Calculated properties

Task: estimate the rigid-ion Morse (force field) result for Mg3Mn4O7 (Immm).
Answer: mean atomic volume 10 Å^3/atom

Q: What does GGA-PBE give for Cr<sub>4</sub>TiCN<sub>4</sub> (P3m1)?
A: The mean atomic volume is 8 Å^3/atom.

Task: estimate the GGA-PBEsol result for Ga<sub>2</sub>PSb (P4/mmm).
Answer: mean atomic volume 20 Å^3/atom

Task: estimate the GGA-PBEsol result for Sn<sub>3</sub>S<sub>2</sub>Se (P-3m1).
Answer: mean atomic volume 25 Å^3/atom

Task: estimate the SevenNet-l3i5 (machine-learned potential) result for ZrNi4Zn (F-43m).
Answer: mean atomic volume 13 Å^3/atom

Task: estimate the GGA-PBEsol result for Sr<sub>2</sub>AlFeO<sub>6</sub> (P4/mmm).
Answer: mean atomic volume 11 Å^3/atom

Q: What does PET-OMat-S+D3(BJ) (machine-learned potential) give for 1T-SnSSe?
A: The mean atomic volume is 24 Å^3/atom.

Q: What does PET-OMAD-S (machine-learned potential) give for InAlCO (P3m1) (-2.4% biaxial strain in the (0001) plane)?
A: The mean atomic volume is 13 Å^3/atom.

Task: estimate the PET-OMat-S (machine-learned potential) result for Co<sub>2</sub>Pt<sub>2</sub>SnSb (R3m).
Answer: mean atomic volume 19 Å^3/atom

Q: What does PBE+D3(BJ) give for InAl3N4 (Cm) (+0.5% uniaxial strain along [001])?
A: The mean atomic volume is 12 Å^3/atom.

Q: What does GGA-PBEsol give for Al<sub>4</sub>NPAs<sub>2</sub> (P-42m)?
A: The mean atomic volume is 18 Å^3/atom.

Q: What does GGA-PBE give for SnCdSe<sub>2</sub> (P4/mmm) (+2.4% [001] uniaxial strain)?
A: The mean atomic volume is 26 Å^3/atom.

Q: What does GGA-PBEsol give for NbSiC<sub>2</sub> (P6<sub>3</sub>mc)?
A: The mean atomic volume is 12 Å^3/atom.

Q: What does r²SCAN give for LiAl<sub>3</sub> (P6<sub>3</sub>/mmc)?
A: The mean atomic volume is 16 Å^3/atom.

Task: estimate the PET-OMat-S (machine-learned potential) result for GeTaCSn (P3m1).
Answer: mean atomic volume 19 Å^3/atom

Q: What does r²SCAN give for Ga<sub>3</sub>P<sub>2</sub>Sb (P3m1)?
A: The mean atomic volume is 23 Å^3/atom.